DFT results

According to r2SCAN, BCoNY in P4/nmm has a resistivity at 300 K of 17 μΩ cm.

According to r2SCAN, Al3CoTa2 in R-3m (P = 10 GPa) has a resistivity at 300 K of 33 μΩ cm.

According to r2SCAN, Mo2NiRu in Pmmm has a resistivity at 300 K of 19 μΩ cm.

According to PBEsol, CoSiTi in P6_3mc has a resistivity at 300 K of 84 μΩ cm.

At the PBEsol level, TaMoInC in P-3m1 shows a resistivity at 300 K of 36 μΩ cm.

According to PBEsol, CuIr3 in Cmmm has a resistivity at 300 K of 21 μΩ cm.

At the PBEsol level, ScZr2 in I4/mmm (remark: doubtful) shows a resistivity at 300 K of 84 μΩ cm.

At the r2SCAN level, Ti4RhPd in P4/mmm shows a resistivity at 300 K of 23 μΩ cm.

According to r2SCAN, Cu2MgSc3 in P4/mmm has a resistivity at 300 K of 33 μΩ cm.

According to PBEsol, AgRh2Y3 in P4/mmm has a resistivity at 300 K of 15 μΩ cm.

At the r2SCAN level, GaHfRu2 in P4/mmm shows a resistivity at 300 K of 11 μΩ cm.

According to PBEsol, In2Mg in P-62m has a resistivity at 300 K of 13 μΩ cm.